Relaxed structures from a DFT study of the reaction O-Zr(NEtMe)(OH)2* + H2O → O-Zr(OH)3* + HNEtMe (co-reactant's ligand exchange; following O-H* + Zr(NEtMe)4 → O-Zr(NEtMe)3* + HNEtMe and then O-Zr(NEtMe)3* + H2O → O-Zr(NEtMe)2(OH)* + HNEtMe and then O-Zr(NEtMe)2(OH)* + H2O → O-Zr(NEtMe)(OH)2* + HNEtMe; the grafted Zr is bonded to one O and one OH of the surface) on α-cristobalite SiO2(101) with 4.9 single silanols per nm²

They can include metastable forms, forms that only their symmetry keeps from distorting, and reference structures, such as a clean host or a free molecule. Many lattices were held, and may come from another functional. Learned potentials proposed many of the starting structures, and made any amorphous part.

A slab (3 C, 27 H, 1 N, 67 O, 32 Si and 1 Zr atoms), relaxed in r2SCAN+rVV10 with the first 40 atoms held:
131
Lattice="12.8567 0 0 -2.0524 12.6918 0 0 0 27.5" pbc="T T F"
H 7.08 2.814 6
H 3.353 5.987 6
H -0.375 9.16 6
H 8.755 12.333 6
H 1.73 0.184 6.474
H 10.859 3.357 6.474
H 7.132 6.53 6.474
H 3.405 9.703 6.474
O 5.86 1.102 7.332
O 2.133 4.275 7.332
O 11.262 7.448 7.332
O 7.535 10.621 7.332
Si 6.589 2.542 7.355
Si 2.862 5.715 7.355
Si -0.866 8.888 7.355
Si 8.264 12.061 7.355
Si 2.254 0.294 7.843
O 9.266 0.518 7.774
Si 11.383 3.467 7.843
O 5.539 3.691 7.774
Si 7.656 6.64 7.843
O 1.812 6.864 7.774
Si 3.929 9.813 7.843
O 10.942 10.037 7.774
O 0 2.816 7.898
O 9.129 5.989 7.898
O 5.402 9.162 7.898
O 1.675 12.335 7.898
Si 5.232 0.017 8.345
O 2.383 1.84 8.29
Si 1.505 3.19 8.345
O 11.512 5.013 8.29
Si 10.634 6.363 8.345
O 7.785 8.186 8.29
Si 6.907 9.536 8.345
O 4.058 11.358 8.29
O 7.806 2.577 8.414
O 4.078 5.75 8.414
O 0.351 8.923 8.414
O 9.48 12.096 8.414
Si 1.65 8.062 8.848
Si 9.108 1.72 8.852
O 10.407 2.678 8.865
Si 5.376 4.891 8.854
O 6.68 5.847 8.864
O 2.952 9.02 8.866
Si 10.782 11.239 8.851
O -0.774 12.196 8.865
O 5.249 0.673 9.82
O 1.533 3.855 9.81
O 10.643 7.004 9.828
O 6.913 10.176 9.83
O 5.177 4.302 10.343
O 1.449 7.448 10.327
O 10.6 10.662 10.349
O 8.949 1.131 10.352
O 0.096 2.186 11.224
O 1.767 11.707 11.241
Si 4.582 0.442 11.27
Si 0.871 3.609 11.253
O 9.2 5.383 11.297
Si 9.999 6.791 11.292
O 5.492 8.516 11.286
Si 6.288 9.922 11.293
O 3.576 1.647 11.628
O -0.158 4.808 11.59
O 9.005 8.016 11.638
O 5.268 11.13 11.671
Si 1.964 7.67 11.845
Si 9.449 1.378 11.875
Si 5.679 4.513 11.871
Si -1.734 10.884 11.866
O 7.146 3.87 12.079
O 3.427 7.032 12.071
O -0.273 10.242 12.094
O 10.914 0.764 12.156
O 9.553 2.946 12.221
O 5.826 6.079 12.227
O 2.105 9.24 12.174
O -1.605 12.454 12.224
O 5.777 0.468 12.373
Si 12.471 1.138 12.369
O 2.032 3.646 12.372
Si 8.671 4.294 12.381
O 11.181 6.803 12.398
Si 4.963 7.435 12.388
O 7.465 9.975 12.399
Si 1.282 10.624 12.355
Si -0.361 5.928 12.743
Si 5.052 12.333 12.72
O 8.389 0.602 12.835
Si 3.34 2.779 12.777
O 4.635 3.753 12.846
O 0.915 6.923 12.832
Si 8.805 9.145 12.79
O 10.078 10.141 12.854
O -0.123 1.809 13.833
O 1.598 11.207 13.809
O 8.791 4.888 13.885
O 5.242 8.015 13.865
H 0.808 1.821 14.118
O 2.945 2.121 14.196
H 9.674 5.123 14.197
O -0.666 5.216 14.177
O 4.732 11.66 14.219
H -0.361 4.307 14.288
O 8.644 8.507 14.269
H 7.831 8.01 14.422
H 4.582 8.526 14.406
H 5.226 10.849 14.415
H 3.604 1.538 14.671
H -0.197 9.467 14.674
H -1.511 11.222 15.166
H -0.237 12.45 15.188
H 1.096 8.411 15.256
O 4.654 0.625 15.492
O 3.772 9.493 15.45
Zr 2.746 11.288 15.462
C 0.29 9.078 15.566
C -0.925 11.877 15.815
H 5.179 1.223 16.031
H -0.445 8.513 16.15
H 4.1 9.216 16.313
H -1.621 12.576 16.283
N 0.856 10.189 16.359
C -0.19 11.104 16.893
H 1.323 9.788 17.171
O 3.174 11.337 17.428
H -0.903 10.517 17.488
H 0.32 11.793 17.575
H 3.073 11.984 18.127

A slab (3 C, 27 H, 1 N, 67 O, 32 Si and 1 Zr atoms), relaxed in r2SCAN+rVV10 with the first 40 atoms held:
131
Lattice="12.8567 0 0 -2.0524 12.6918 0 0 0 27.5" pbc="T T F"
H 7.08 2.814 6
H 3.353 5.987 6
H -0.375 9.16 6
H 8.755 12.333 6
H 1.73 0.184 6.474
H 10.859 3.357 6.474
H 7.132 6.53 6.474
H 3.405 9.703 6.474
O 5.86 1.102 7.332
O 2.133 4.275 7.332
O 11.262 7.448 7.332
O 7.535 10.621 7.332
Si 6.589 2.542 7.355
Si 2.862 5.715 7.355
Si -0.866 8.888 7.355
Si 8.264 12.061 7.355
Si 2.254 0.294 7.843
O 9.266 0.518 7.774
Si 11.383 3.467 7.843
O 5.539 3.691 7.774
Si 7.656 6.64 7.843
O 1.812 6.864 7.774
Si 3.929 9.813 7.843
O 10.942 10.037 7.774
O 0 2.816 7.898
O 9.129 5.989 7.898
O 5.402 9.162 7.898
O 1.675 12.335 7.898
Si 5.232 0.017 8.345
O 2.383 1.84 8.29
Si 1.505 3.19 8.345
O 11.512 5.013 8.29
Si 10.634 6.363 8.345
O 7.785 8.186 8.29
Si 6.907 9.536 8.345
O 4.058 11.358 8.29
O 7.806 2.577 8.414
O 4.078 5.75 8.414
O 0.351 8.923 8.414
O 9.48 12.096 8.414
Si 1.647 8.062 8.848
Si 10.779 11.239 8.848
Si 9.108 1.719 8.853
O 10.408 2.676 8.867
Si 5.377 4.894 8.859
O 6.683 5.845 8.865
O 2.953 9.017 8.868
O -0.774 12.194 8.866
O 5.249 0.666 9.827
O 1.535 3.838 9.818
O 10.639 7.001 9.829
O 6.956 10.159 9.831
O 1.421 7.454 10.326
O 10.569 10.66 10.338
O 8.941 1.132 10.354
O 5.18 4.353 10.371
O 0.096 2.16 11.23
O 5.523 8.456 11.233
O 1.769 11.674 11.216
Si 4.591 0.403 11.277
Si 0.873 3.582 11.26
O 9.224 5.337 11.279
Si 9.999 6.761 11.288
Si 6.309 9.868 11.273
O -0.154 4.779 11.601
O 5.272 11.074 11.599
O 3.595 1.604 11.674
O 8.983 7.962 11.652
Si 1.935 7.661 11.845
Si 9.435 1.347 11.884
Si 5.665 4.541 11.908
Si -1.756 10.862 11.854
O 3.404 7.024 12.034
O -0.296 10.206 12.031
O 7.136 3.908 12.112
O 10.907 0.746 12.153
O 2.084 9.228 12.194
O -1.611 12.428 12.228
O 9.512 2.907 12.271
O 5.779 6.093 12.349
Si 1.243 10.605 12.329
O 5.793 0.392 12.381
Si 12.465 1.11 12.372
O 2.032 3.603 12.383
Si 8.676 4.288 12.392
O 11.179 6.778 12.393
Si 4.92 7.466 12.381
O 7.448 9.915 12.418
Si 5.07 12.233 12.692
O 8.385 0.532 12.828
Si 3.345 2.754 12.801
Si -0.369 5.903 12.751
O 0.909 6.894 12.836
Si 8.804 9.101 12.799
O 10.053 10.123 12.834
O 4.636 3.732 12.86
O -0.139 1.774 13.841
O 5.11 8.218 13.798
O 1.49 11.236 13.777
O 8.829 4.923 13.879
H 0.784 1.772 14.145
O 2.971 2.124 14.24
H 9.728 5.094 14.19
O -0.701 5.185 14.175
H 5.148 10.595 14.211
O 4.777 11.491 14.155
H -0.368 4.288 14.303
O 8.696 8.473 14.286
H 8.046 7.775 14.419
H 4.387 8.575 14.377
H 3.67 1.606 14.725
H 5.65 1.195 14.865
H -0.879 10.348 15.167
O 4.962 0.737 15.358
Zr 2.62 11.383 15.401
O 3.493 9.504 15.458
H 0.117 12.584 15.658
H 10.772 11.492 15.771
H 3.044 8.836 15.988
C -1.187 10.927 16.041
C -0.072 11.871 16.473
H -1.46 10.228 16.835
N 1.185 11.197 16.809
H 5.078 11.29 16.986
O 4.228 11.722 17.128
H 4.381 12.676 17.096
H -0.392 12.481 17.334
H 0.456 9.675 18.097
C 1.172 10.508 18.079
H 2.164 10.1 18.298
H 0.907 11.191 18.9

A slab (3 C, 27 H, 1 N, 67 O, 32 Si and 1 Zr atoms), relaxed in r2SCAN+rVV10 with the first 40 atoms held:
131
Lattice="12.8567 0 0 -2.0524 12.6918 0 0 0 27.5" pbc="T T F"
H 7.08 2.814 6
H 3.353 5.987 6
H -0.375 9.16 6
H 8.755 12.333 6
H 1.73 0.184 6.474
H 10.859 3.357 6.474
H 7.132 6.53 6.474
H 3.405 9.703 6.474
O 5.86 1.102 7.332
O 2.133 4.275 7.332
O 11.262 7.448 7.332
O 7.535 10.621 7.332
Si 6.589 2.542 7.355
Si 2.862 5.715 7.355
Si -0.866 8.888 7.355
Si 8.264 12.061 7.355
Si 2.254 0.294 7.843
O 9.266 0.518 7.774
Si 11.383 3.467 7.843
O 5.539 3.691 7.774
Si 7.656 6.64 7.843
O 1.812 6.864 7.774
Si 3.929 9.813 7.843
O 10.942 10.037 7.774
O 0 2.816 7.898
O 9.129 5.989 7.898
O 5.402 9.162 7.898
O 1.675 12.335 7.898
Si 5.232 0.017 8.345
O 2.383 1.84 8.29
Si 1.505 3.19 8.345
O 11.512 5.013 8.29
Si 10.634 6.363 8.345
O 7.785 8.186 8.29
Si 6.907 9.536 8.345
O 4.058 11.358 8.29
O 7.806 2.577 8.414
O 4.078 5.75 8.414
O 0.351 8.923 8.414
O 9.48 12.096 8.414
Si 1.647 8.063 8.848
Si 10.779 11.239 8.848
Si 9.108 1.719 8.854
O 10.408 2.676 8.867
Si 5.377 4.895 8.86
O 6.684 5.845 8.865
O 2.953 9.017 8.868
O -0.774 12.193 8.866
O 5.249 0.666 9.828
O 1.534 3.838 9.819
O 10.642 7 9.829
O 6.957 10.158 9.831
O 1.416 7.454 10.325
O 10.567 10.66 10.337
O 8.942 1.134 10.356
O 5.181 4.357 10.373
O 0.094 2.159 11.23
O 5.523 8.453 11.23
O 1.768 11.673 11.214
Si 4.59 0.402 11.277
Si 0.871 3.581 11.26
O 9.224 5.332 11.275
Si 9.998 6.757 11.286
Si 6.309 9.864 11.273
O -0.156 4.778 11.599
O 8.981 7.958 11.647
O 5.272 11.071 11.6
O 3.594 1.603 11.673
Si 1.931 7.661 11.844
Si 9.432 1.345 11.887
Si 5.661 4.545 11.913
Si 11.098 10.861 11.853
O 3.401 7.022 12.028
O -0.299 10.205 12.028
O 7.133 3.914 12.119
O 10.905 0.747 12.158
O 2.082 9.227 12.194
O -1.613 12.426 12.228
O 9.506 2.905 12.278
Si 1.24 10.604 12.326
O 5.791 0.389 12.381
Si 12.464 1.109 12.373
O 2.03 3.603 12.382
Si 8.675 4.289 12.394
O 5.772 6.095 12.359
O 11.176 6.775 12.394
Si 4.914 7.469 12.38
O 7.448 9.909 12.419
Si 5.067 12.228 12.694
O 8.383 0.528 12.83
Si 3.342 2.752 12.801
Si -0.371 5.901 12.75
O 0.906 6.893 12.836
Si 8.805 9.095 12.797
O 10.05 10.121 12.832
O 4.633 3.73 12.861
O -0.135 1.773 13.842
O 5.093 8.236 13.79
O 1.485 11.237 13.774
O 8.836 4.935 13.876
H 0.789 1.772 14.142
O 2.964 2.12 14.238
H 9.739 5.088 14.187
O -0.703 5.18 14.173
H 5.137 10.586 14.21
O 4.77 11.484 14.154
H -0.365 4.286 14.303
O 8.706 8.458 14.28
H 8.107 7.714 14.398
H 4.368 8.576 14.377
H 3.659 1.6 14.725
H 5.638 1.187 14.854
H -0.862 10.235 15.188
O 4.954 0.733 15.356
Zr 2.609 11.378 15.4
O 3.481 9.499 15.461
H 0.062 12.52 15.608
H 10.752 11.364 15.743
H 3.05 8.838 16.013
C -1.193 10.837 16.039
C -0.108 11.827 16.444
N 1.167 11.2 16.802
H -1.45 10.159 16.856
H 5.066 11.31 16.993
O 4.209 11.728 17.135
H 4.346 12.685 17.096
H -0.449 12.451 17.286
H 0.471 9.691 18.124
C 1.165 10.543 18.089
H 2.165 10.168 18.324
H 0.876 11.238 18.891

A slab (3 C, 27 H, 1 N, 67 O, 32 Si and 1 Zr atoms), relaxed in r2SCAN+rVV10 with the first 40 atoms held:
131
Lattice="12.8567 0 0 -2.0524 12.6918 0 0 0 27.5" pbc="T T F"
H 7.08 2.814 6
H 3.353 5.987 6
H -0.375 9.16 6
H 8.755 12.333 6
H 1.73 0.184 6.474
H 10.859 3.357 6.474
H 7.132 6.53 6.474
H 3.405 9.703 6.474
O 5.86 1.102 7.332
O 2.133 4.275 7.332
O 11.262 7.448 7.332
O 7.535 10.621 7.332
Si 6.589 2.542 7.355
Si 2.862 5.715 7.355
Si -0.866 8.888 7.355
Si 8.264 12.061 7.355
Si 2.254 0.294 7.843
O 9.266 0.518 7.774
Si 11.383 3.467 7.843
O 5.539 3.691 7.774
Si 7.656 6.64 7.843
O 1.812 6.864 7.774
Si 3.929 9.813 7.843
O 10.942 10.037 7.774
O 0 2.816 7.898
O 9.129 5.989 7.898
O 5.402 9.162 7.898
O 1.675 12.335 7.898
Si 5.232 0.017 8.345
O 2.383 1.84 8.29
Si 1.505 3.19 8.345
O 11.512 5.013 8.29
Si 10.634 6.363 8.345
O 7.785 8.186 8.29
Si 6.907 9.536 8.345
O 4.058 11.358 8.29
O 7.806 2.577 8.414
O 4.078 5.75 8.414
O 0.351 8.923 8.414
O 9.48 12.096 8.414
Si 1.646 8.062 8.846
Si 10.779 11.238 8.848
Si 9.107 1.719 8.855
O 10.408 2.675 8.867
Si 5.378 4.896 8.86
O 6.685 5.845 8.864
O 2.953 9.015 8.868
O -0.774 12.193 8.865
O 5.251 0.661 9.828
O 1.539 3.826 9.826
O 10.646 7 9.829
O 6.969 10.162 9.828
O 1.406 7.447 10.319
O 10.561 10.658 10.337
O 8.929 1.141 10.359
O 5.184 4.377 10.38
O 0.08 2.158 11.235
O 5.524 8.457 11.21
O 1.74 11.683 11.212
Si 4.586 0.399 11.275
Si 0.875 3.57 11.268
O 9.235 5.323 11.27
Si 10.003 6.751 11.284
Si 6.31 9.87 11.265
O -0.142 4.778 11.606
O 8.98 7.948 11.644
O 5.275 11.078 11.579
O 3.605 1.617 11.662
Si 1.924 7.664 11.834
Si 9.411 1.342 11.895
Si 5.656 4.572 11.921
Si 11.085 10.859 11.855
O 3.394 7.027 12.015
O -0.312 10.203 12.033
O 7.127 3.945 12.135
O 10.886 0.745 12.154
O 2.073 9.232 12.172
O -1.63 12.425 12.231
O 9.485 2.901 12.297
Si 1.228 10.605 12.322
O 5.774 0.368 12.385
Si 12.445 1.107 12.374
O 2.023 3.576 12.404
Si 8.675 4.296 12.399
O 5.761 6.122 12.382
O 11.178 6.77 12.395
Si 4.9 7.496 12.368
O 7.442 9.899 12.418
Si 5.052 12.214 12.696
O 8.364 0.521 12.835
Si 3.358 2.749 12.804
Si -0.366 5.901 12.753
O 0.906 6.903 12.84
Si 8.798 9.083 12.794
O 10.037 10.117 12.834
O 4.623 3.758 12.862
O -0.165 1.772 13.844
O 5.036 8.324 13.753
O 1.483 11.216 13.776
O 8.852 4.96 13.874
H 5.083 10.489 14.087
O 4.771 11.413 14.127
H 0.745 1.721 14.174
O 3.022 2.1 14.245
H 9.761 5.087 14.182
O -0.692 5.186 14.18
H -0.361 4.288 14.305
O 8.696 8.433 14.271
H 8.206 7.608 14.354
H 4.285 8.559 14.365
H 3.717 1.573 14.709
O 3.318 9.379 15.437
Zr 2.587 11.364 15.415
O 4.978 0.652 15.499
H 5.697 1.28 15.592
H 2.716 8.708 15.776
H 0.382 9.493 15.753
H -0.883 10.545 16.36
C 0.112 10.144 16.593
H 2.005 1.009 16.695
N 1.105 11.19 16.776
H 5.171 11.695 16.756
H 4.505 10.301 16.873
O 4.356 11.252 17.018
H -1.249 12.56 17.324
H 0.024 9.515 17.491
C 1.735 0.389 17.555
C 0.811 12.103 17.872
H 1.721 12.668 18.104
H 1.546 1.047 18.408
H 0.563 11.521 18.775

A slab (3 C, 27 H, 1 N, 67 O, 32 Si and 1 Zr atoms), relaxed in r2SCAN+rVV10 with the first 40 atoms held:
131
Lattice="12.8567 0 0 -2.0524 12.6918 0 0 0 27.5" pbc="T T F"
H 7.08 2.814 6
H 3.353 5.987 6
H -0.375 9.16 6
H 8.755 12.333 6
H 1.73 0.184 6.474
H 10.859 3.357 6.474
H 7.132 6.53 6.474
H 3.405 9.703 6.474
O 5.86 1.102 7.332
O 2.133 4.275 7.332
O 11.262 7.448 7.332
O 7.535 10.621 7.332
Si 6.589 2.542 7.355
Si 2.862 5.715 7.355
Si -0.866 8.888 7.355
Si 8.264 12.061 7.355
Si 2.254 0.294 7.843
O 9.266 0.518 7.774
Si 11.383 3.467 7.843
O 5.539 3.691 7.774
Si 7.656 6.64 7.843
O 1.812 6.864 7.774
Si 3.929 9.813 7.843
O 10.942 10.037 7.774
O 0 2.816 7.898
O 9.129 5.989 7.898
O 5.402 9.162 7.898
O 1.675 12.335 7.898
Si 5.232 0.017 8.345
O 2.383 1.84 8.29
Si 1.505 3.19 8.345
O 11.512 5.013 8.29
Si 10.634 6.363 8.345
O 7.785 8.186 8.29
Si 6.907 9.536 8.345
O 4.058 11.358 8.29
O 7.806 2.577 8.414
O 4.078 5.75 8.414
O 0.351 8.923 8.414
O 9.48 12.096 8.414
Si 1.646 8.062 8.846
Si 10.778 11.238 8.848
Si 9.107 1.719 8.855
O 10.409 2.675 8.868
Si 5.378 4.897 8.86
O 6.685 5.845 8.865
O 2.953 9.015 8.869
O -0.774 12.193 8.866
O 5.25 0.659 9.829
O 1.539 3.823 9.828
O 10.648 7 9.828
O 6.972 10.16 9.829
O 1.404 7.448 10.319
O 10.559 10.658 10.337
O 8.927 1.141 10.359
O 5.185 4.381 10.382
O 0.075 2.156 11.236
O 5.523 8.456 11.209
O 1.735 11.683 11.213
Si 4.584 0.398 11.276
Si 0.873 3.567 11.269
O 9.232 5.32 11.265
Si 10.001 6.749 11.281
Si 6.311 9.868 11.264
O -0.143 4.777 11.605
O 8.977 7.945 11.638
O 5.277 11.078 11.574
O 3.605 1.617 11.662
Si 1.92 7.665 11.835
Si 9.406 1.341 11.896
Si 5.653 4.577 11.925
Si 11.08 10.858 11.856
O 3.39 7.028 12.016
O -0.317 10.201 12.033
O 7.124 3.95 12.143
O 10.881 0.744 12.157
O 2.068 9.232 12.174
O -1.636 12.423 12.232
O 9.479 2.9 12.3
Si 1.222 10.606 12.323
O 5.771 0.362 12.386
Si 12.44 1.105 12.375
O 2.019 3.571 12.407
Si 8.674 4.298 12.398
O 5.756 6.126 12.389
O 11.174 6.767 12.394
Si 4.896 7.5 12.369
O 7.441 9.895 12.42
Si 5.05 12.209 12.695
O 8.36 0.52 12.836
Si 3.357 2.748 12.805
Si -0.369 5.9 12.751
O 0.901 6.902 12.839
Si 8.796 9.076 12.793
O 10.033 10.114 12.833
O 4.618 3.761 12.862
O 5.024 8.337 13.749
O -0.17 1.769 13.845
O 1.473 11.216 13.778
O 8.86 4.969 13.87
H 5.077 10.473 14.073
O 4.77 11.399 14.122
H 0.741 1.719 14.174
O 3.029 2.098 14.247
H 9.771 5.079 14.178
O -0.698 5.183 14.178
H -0.359 4.289 14.305
H 8.265 7.555 14.33
O 8.697 8.413 14.264
H 4.27 8.558 14.365
H 3.729 1.574 14.706
O 3.298 9.371 15.432
Zr 2.591 11.364 15.406
O 4.994 0.653 15.486
H 5.709 1.279 15.607
H 2.683 8.709 15.764
H 0.29 9.555 15.775
H -0.904 10.661 16.434
C 0.078 10.21 16.628
H 5.18 11.673 16.747
H 2.142 1.074 16.8
N 1.125 11.204 16.786
H 4.496 10.29 16.884
O 4.357 11.244 17.012
H -0.011 9.577 17.524
H -1.134 12.675 17.472
C 1.885 0.454 17.663
C 0.925 12.109 17.91
H 1.87 12.625 18.111
H 1.77 1.106 18.534
H 0.69 11.522 18.813

A slab (18 H, 67 O, 32 Si and 1 Zr atoms), relaxed in r2SCAN+rVV10 with the first 40 atoms held:
118
Lattice="12.8567 0 0 -2.0524 12.6918 0 0 0 27.5" pbc="T T F"
H 7.08 2.814 6
H 3.353 5.987 6
H -0.375 9.16 6
H 8.755 12.333 6
H 1.73 0.184 6.474
H 10.859 3.357 6.474
H 7.132 6.53 6.474
H 3.405 9.703 6.474
O 5.86 1.102 7.332
O 2.133 4.275 7.332
O 11.262 7.448 7.332
O 7.535 10.621 7.332
Si 6.589 2.542 7.355
Si 2.862 5.715 7.355
Si -0.866 8.888 7.355
Si 8.264 12.061 7.355
Si 2.254 0.294 7.843
O 9.266 0.518 7.774
Si 11.383 3.467 7.843
O 5.539 3.691 7.774
Si 7.656 6.64 7.843
O 1.812 6.864 7.774
Si 3.929 9.813 7.843
O 10.942 10.037 7.774
O 0 2.816 7.898
O 9.129 5.989 7.898
O 5.402 9.162 7.898
O 1.675 12.335 7.898
Si 5.232 0.017 8.345
O 2.383 1.84 8.29
Si 1.505 3.19 8.345
O 11.512 5.013 8.29
Si 10.634 6.363 8.345
O 7.785 8.186 8.29
Si 6.907 9.536 8.345
O 4.058 11.358 8.29
O 7.806 2.577 8.414
O 4.078 5.75 8.414
O 0.351 8.923 8.414
O 9.48 12.096 8.414
Si 9.109 1.721 8.85
Si 1.649 8.063 8.849
O 10.408 2.677 8.865
Si 5.377 4.892 8.853
O 6.68 5.848 8.865
O 2.952 9.021 8.867
Si 10.78 11.238 8.85
O -0.773 12.192 8.866
O 5.244 0.658 9.829
O 1.546 3.84 9.819
O 10.643 7.011 9.824
O 6.923 10.159 9.836
O 8.945 1.134 10.349
O 5.182 4.311 10.347
O 1.441 7.458 10.332
O 10.575 10.661 10.343
O 0.11 2.169 11.228
Si 4.585 0.426 11.281
Si 0.885 3.592 11.264
O 9.2 5.38 11.277
Si 9.998 6.789 11.285
O 5.466 8.529 11.308
Si 6.292 9.916 11.296
O 1.771 11.692 11.272
O -0.142 4.791 11.595
O 8.997 8.006 11.639
O 5.29 11.148 11.64
O 3.585 1.631 11.651
Si 9.462 1.386 11.865
Si 5.689 4.524 11.872
Si 1.951 7.658 11.855
Si -1.754 10.868 11.86
O -0.294 10.208 12.041
O 10.919 0.754 12.134
O 7.154 3.88 12.081
O 3.417 7.021 12.064
O 9.567 2.952 12.216
O 5.822 6.089 12.243
O 2.096 9.229 12.205
O -1.599 12.436 12.222
Si 1.241 10.594 12.349
O 5.78 0.449 12.386
Si 12.475 1.118 12.365
O 2.038 3.613 12.396
Si 8.684 4.301 12.374
O 11.18 6.787 12.388
Si 4.944 7.436 12.4
O 7.451 9.954 12.419
Si -0.369 5.91 12.749
Si 5.079 12.335 12.703
O 8.398 0.622 12.832
Si 3.363 2.772 12.794
O 4.649 3.754 12.845
O 0.909 6.903 12.836
Si 8.8 9.127 12.801
O 10.058 10.138 12.848
O -0.143 1.786 13.833
O 1.484 11.185 13.827
O 8.808 4.902 13.874
O 5.201 7.992 13.893
H 0.766 1.749 14.168
O 3.025 2.125 14.235
H 9.694 5.11 14.198
O -0.702 5.189 14.168
O 4.766 11.663 14.196
H -0.372 4.291 14.296
O 8.659 8.484 14.276
H 7.891 7.923 14.433
H 4.604 8.593 14.391
H 5.301 10.898 14.455
H 3.723 1.63 14.723
Zr 2.691 11.385 15.356
O 4.978 0.675 15.518
O 3.844 9.703 15.531
H 5.747 1.249 15.555
H 3.595 9.093 16.233
O 1.625 11.024 16.917
H 1.094 11.277 17.669

A slab (18 H, 67 O, 32 Si and 1 Zr atoms), relaxed in r2SCAN+rVV10 with the first 40 atoms held:
118
Lattice="12.8567 0 0 -2.0524 12.6918 0 0 0 27.5" pbc="T T F"
H 7.08 2.814 6
H 3.353 5.987 6
H -0.375 9.16 6
H 8.755 12.333 6
H 1.73 0.184 6.474
H 10.859 3.357 6.474
H 7.132 6.53 6.474
H 3.405 9.703 6.474
O 5.86 1.102 7.332
O 2.133 4.275 7.332
O 11.262 7.448 7.332
O 7.535 10.621 7.332
Si 6.589 2.542 7.355
Si 2.862 5.715 7.355
Si -0.866 8.888 7.355
Si 8.264 12.061 7.355
Si 2.254 0.294 7.843
O 9.266 0.518 7.774
Si 11.383 3.467 7.843
O 5.539 3.691 7.774
Si 7.656 6.64 7.843
O 1.812 6.864 7.774
Si 3.929 9.813 7.843
O 10.942 10.037 7.774
O 0 2.816 7.898
O 9.129 5.989 7.898
O 5.402 9.162 7.898
O 1.675 12.335 7.898
Si 5.232 0.017 8.345
O 2.383 1.84 8.29
Si 1.505 3.19 8.345
O 11.512 5.013 8.29
Si 10.634 6.363 8.345
O 7.785 8.186 8.29
Si 6.907 9.536 8.345
O 4.058 11.358 8.29
O 7.806 2.577 8.414
O 4.078 5.75 8.414
O 0.351 8.923 8.414
O 9.48 12.096 8.414
Si 9.108 1.72 8.853
O 10.408 2.677 8.867
Si 5.379 4.892 8.852
O 6.68 5.85 8.865
Si 1.65 8.062 8.851
O 2.952 9.021 8.866
Si 10.781 11.237 8.854
O -0.774 12.195 8.866
O 5.217 0.671 9.821
O 1.526 3.842 9.817
O 10.663 7.014 9.819
O 6.91 10.183 9.828
O 5.201 4.308 10.348
O 1.457 7.45 10.332
O 8.938 1.147 10.358
O 10.589 10.658 10.351
O 0.087 2.178 11.246
O 9.188 5.367 11.228
Si 4.555 0.463 11.278
Si 0.855 3.606 11.258
Si 9.984 6.779 11.257
O 5.452 8.547 11.265
Si 6.257 9.948 11.281
O 1.733 11.733 11.295
O 3.557 1.678 11.639
O -0.179 4.807 11.577
O 8.97 7.992 11.583
O 5.252 11.165 11.647
Si 9.427 1.384 11.887
Si 5.678 4.545 11.879
Si 1.938 7.684 11.861
Si 11.085 10.865 11.882
O 7.146 3.926 12.147
O 3.407 7.063 12.116
O -0.306 10.241 12.116
O 10.89 0.771 12.166
O 9.536 2.953 12.246
O 5.811 6.117 12.219
O 2.069 9.256 12.18
O -1.651 12.434 12.247
O 5.767 0.514 12.357
Si 12.448 1.13 12.387
O 2.009 3.66 12.386
Si 8.691 4.323 12.37
O 11.137 6.792 12.393
Si 4.943 7.471 12.377
O 7.428 9.97 12.399
Si 1.243 10.63 12.391
Si -0.394 5.926 12.732
Si 8.751 9.102 12.745
Si 5.021 12.345 12.722
O 8.364 0.614 12.844
Si 3.332 2.814 12.788
O 4.623 3.793 12.845
O 0.879 6.919 12.823
O 10.024 10.096 12.838
O 8.928 5.002 13.835
O -0.152 1.797 13.852
O 5.136 8.107 13.86
O 1.546 11.197 13.856
O -0.746 5.2 14.149
H 0.764 1.777 14.17
O 2.979 2.18 14.227
H 9.843 4.972 14.155
H 6.042 8.127 14.199
O 8.41 8.368 14.159
O 4.625 11.722 14.196
H -0.325 4.35 14.328
H 8.761 7.48 14.292
H 5.057 10.935 14.563
H 3.709 1.782 14.768
H 5.778 1.414 15.414
O 4.946 0.95 15.538
Zr 2.546 11.663 15.502
O 3.851 10.344 16.197
H 3.719 9.629 16.822
O 1.147 11.535 16.808
H 0.286 11.468 17.215
